Computed values

MFM capacitor at V = 0 (film: Pca21 Hf0.5Zr0.5O2 (001), both electrodes: TiN (111) with Ti termination), 8 cation planes thick, ordered alloy, rock-salt TiN strained to fit the film, abrupt single-domain model, polarization counted from cubic fluorite, polarized from bottom to top, with one added H atom between cation planes 3 and 4 from the bottom, one per 79 Å², neutral cell, planes counted from the interface that the polarization points away from
functional: r²SCAN+rVV10
remark: not checked against measurements; the film became distorted at an interface
DOS(EF) of cation plane 1: 0.24 per eV per cation
DOS(EF) of cation plane 2: 0.019 per eV per cation
DOS(EF) of cation plane 3: 0.0040 per eV per cation
DOS(EF) of cation plane 4: 0.0018 per eV per cation
DOS(EF) of cation plane 5: 0.0060 per eV per cation
DOS(EF) of cation plane 6: 0.045 per eV per cation

a shorted capacitor of polar (Pca21) ZrO2 (001) between N-ended TiN(111) electrodes, 8 cation planes thick, rock-salt TiN strained to fit the film, abrupt single-domain model, polarization counted from cubic fluorite, planes counted from the interface that the polarization points away from
functional: r²SCAN+rVV10
remark: not checked against measurements; an electrode reconstructed
DOS(EF) of cation plane 1: 0.00019 per eV per cation
DOS(EF) of cation plane 2: 8.5e-06 per eV per cation
DOS(EF) of cation plane 3: 7.9e-07 per eV per cation
DOS(EF) of cation plane 4: 2.7e-07 per eV per cation
DOS(EF) of cation plane 5: 1.9e-06 per eV per cation
DOS(EF) of cation plane 6: 1.9e-05 per eV per cation

MFM capacitor at V = 0 (film: Pca21 Hf0.5Zr0.5O2 (001), both electrodes: RuO2 (100) with O termination), 8 cation planes thick, ordered alloy, rutile RuO2 strained to fit the film, abrupt single-domain model, polarization counted from cubic fluorite, with 1 O removed for each outermost cation at its top interface, polarized away from the top interface, planes counted from the interface that the polarization points away from
functional: r²SCAN+rVV10
remark: not checked against measurements; an electrode reconstructed
DOS(EF) of cation plane 1: 0.030 per eV per cation
DOS(EF) of cation plane 2: 0.0016 per eV per cation
DOS(EF) of cation plane 3: 0.00011 per eV per cation
DOS(EF) of cation plane 4: 8.8e-06 per eV per cation
DOS(EF) of cation plane 5: 1e-05 per eV per cation
DOS(EF) of cation plane 6: 0.00014 per eV per cation

short-circuited Rh(111)/Hf0.5Zr0.5O2(111)/Rh(111) capacitor with the film in the ferroelectric Pca2_1 phase, 6 cation planes thick, ordered alloy, fcc Rh strained to fit the film, abrupt single-domain model, polarization counted from cubic fluorite, with 1/2 O removed and 1/2 N added for each outermost cation at its top interface, polarized toward the top interface, planes counted from the interface that the polarization points away from
functional: r²SCAN+rVV10
remark: not checked against measurements
DOS(EF) of cation plane 1: 0.049 per eV per cation
DOS(EF) of cation plane 2: 0.0030 per eV per cation
DOS(EF) of cation plane 3: 0.00015 per eV per cation
DOS(EF) of cation plane 4: 0.00020 per eV per cation
DOS(EF) of cation plane 5: 0.0038 per eV per cation
DOS(EF) of cation plane 6: 0.081 per eV per cation

polar o-phase (Pca21) Hf0.5Zr0.5O2 (001) layer between two grounded Si-terminated CoSi2 (001) contacts, 8 cation planes thick, ordered alloy, fluorite-type CoSi2 strained to fit the film, abrupt single-domain model, polarization counted from cubic fluorite, with 1/2 F added for each outermost cation at its top interface, polarized toward the top interface, planes counted from the interface that the polarization points away from
functional: r²SCAN+rVV10
remark: not checked against measurements; the electrode is strained by up to 5.1%
DOS(EF) of cation plane 1: 0.052 per eV per cation
DOS(EF) of cation plane 2: 0.0053 per eV per cation
DOS(EF) of cation plane 3: 0.00022 per eV per cation
DOS(EF) of cation plane 4: 1.5e-05 per eV per cation
DOS(EF) of cation plane 5: 2.1e-05 per eV per cation
DOS(EF) of cation plane 6: 0.00041 per eV per cation

shorted metal-ferroelectric-metal structure of Pca2_1 Hf0.5Zr0.5O2(111) with Ru(0001) as top and bottom electrodes, 6 cation planes thick, ordered alloy, hcp Ru strained to fit the film, abrupt single-domain model, polarization counted from cubic fluorite, with Mo in place of all the outermost cations and 1 O added for each outermost cation at its top interface, polarized toward the top interface, planes counted from the interface that the polarization points away from
functional: r²SCAN+rVV10
remark: not checked against measurements; the film became distorted at an interface
DOS(EF) of cation plane 1: 0.078 per eV per cation
DOS(EF) of cation plane 2: 0.0045 per eV per cation
DOS(EF) of cation plane 3: 0.00025 per eV per cation
DOS(EF) of cation plane 4: 0.0011 per eV per cation
DOS(EF) of cation plane 5: 0.026 per eV per cation
DOS(EF) of cation plane 6: 1.1 per eV per cation